We ran PET-OMat-S (machine-learned potential) on cubic Nb-Mo-Co compound NbMo4Co (F-43m) (remark: not the ground state) and found that its ΔE_f is 0.42 eV/atom.